Computed values

[RPBE] In6Te5S, sheet (remark: doubtful: it includes the strain energy of another functional's geometry): alloy formation energy referenced to the corresponding InTe and InS sheets = 8.641 meV/atom
[optB88-vdW] Ag-Pt-Au compound Ag3PtAu2 (space group C2, no. 5) (remark: doubtful: it includes the strain energy of another functional's geometry): formation energy referenced to the C2/c phases of Ag2Au and Pt2Au = -18.36 meV/atom
[PBE] FeB-type titanium monosilicide (space group Pnma, no. 62), (001) surface, 9.9 Å slab (remark: doubtful: it includes the strain energy of another functional's geometry): surface energy σ = 2.5 J/m^2
[HSE03] HfO2 (space group Pca21): computed widest DOS gap near the Fermi level EF = 5.645 eV, computed E_gap (HOMO-LUMO) = 5.645 eV [observed: HfO2 (phase not stated): band gap 5.9 eV]
[r²SCAN] C3CaCd2N6 (space group C2/m, no. 12), (010) surface, 16.0 Å slab: surface energy σ = 0.5 J/m^2
[HSE06] LiNa2O4Sb (space group P-6m2, no. 187), biaxially strained by -1% in the ordered crystal's own (0001) plane: computed E_gap (HOMO-LUMO) = 0.019 eV
[AM05] Ge2SiC (space group P-4m2), neutral Ge vacancy, 32-atom cell, from the pure elements (remark: doubtful: it includes the strain energy of another functional's geometry): ΔEf = 1.6 eV
[PBE] lithium manganese niobium oxide (LiMnNbO4) (space group P4322, no. 95), substitutional N on the O site (N_O) (site 1 of 2), on 1 of 16 sublattice sites: computed E_gap (HOMO-LUMO) = 0.059 eV
[PBEsol] palladium(IV) fluoride (space group I41md, no. 109), (110) surface, 9.3 Å slab: surface energy σ = 0.9 J/m^2
[optB86b-vdW] S2Se2TiW, 2D form: DOS within ~0.4 eV of EF = 0.470 states/eV per atom
[PBEsol] GST-124 (space group R-3m, no. 166), (10-11) surface, 7.6 Å slab: work function = 4.6 eV
[PBE0@PBE] Al2AsInP2 (space group Imm2, no. 44), (100) surface, 8.0 Å slab: ionization potential (IP) = 6.2 eV
[LDA] PtNiGeSi (space group Pmn21) (remark: doubtful: it includes the strain energy of another functional's geometry): enthalpy of formation = -0.5 eV atom⁻¹
[BKS (force field)] stishovite (silicon(IV) oxide) (space group P42/mnm, no. 136), (100) surface, 6.3 Å slab: surface energy σ = 3.0 J/m^2 [observed: SiO2 (amorphous): mean surface energy 0.259 J/m² (296 K, surface enthalpy, dried precipitated silica gel, heat of solution calorimetry)]
[PBEsol] CHf2N7Ti6 (space group I4/mmm, no. 139), neutral N vacancy (V_N) (site 2 of 3), supercell size: 32 atoms: mean radial shift ⟨Δr⟩ of the defect's first neighbours (negative if inward) = 0.042 Å, displacement d_max of the most displaced host atom = 0.070 Å
[PBE+D3(BJ)] SnPtS2Se2 (space group C2/m), sheet, 2 layers: ionization potential (IP) = 5.7 eV
[SevenNet-0 (machine-learned potential)] Bi4SeTe2 (space group R-3m, no. 166): V/N = 35 Å^3/atom
[PBE+D3(BJ)] CuGaSTe (space group R3m, no. 160), (11-20) surface, 7.9 Å slab (remark: doubtful: it includes the strain energy of another functional's geometry): surface energy σ = 0.5 J/m^2
[MACE-MPA-0 (machine-learned potential)] scandium ruthenium phosphide (ScRuP) (space group P-62m, no. 189): enthalpy of formation = -1.2 eV atom⁻¹
[r²SCAN] indium aluminum nitride (InAl5N6) (space group P31m, no. 157), substitutional Sn on the Al site (Sn_Al) (site 1 of 2), on 1 of 15 sublattice sites (remark: doubtful): energy of substitution = 5.5 eV
[HSE06@PBE] InGaAlAs3 (space group Imm2), (100) surface, 8.2 Å film: computed minimum direct band gap = 1.779 eV
[PW91] zirconium titanium oxide (Zr3TiO8) (space group I-42m, no. 121) (remark: doubtful: it includes the strain energy of another functional's geometry): enthalpy of formation = -3.4 eV atom⁻¹
[PET-OMat-S (machine-learned potential)] ruthenium nickel germanide (RuNiGe2) (space group P4/mmm, no. 123), (110) surface, 6.4 Å slab: surface energy σ = 0.7 J/m^2
[PW91] Tl-In compound TlIn (space group Imma, no. 74), (110) surface, 5.6 Å slab (remark: doubtful: it includes the strain energy of another functional's geometry): surface energy σ = 0.3 J/m^2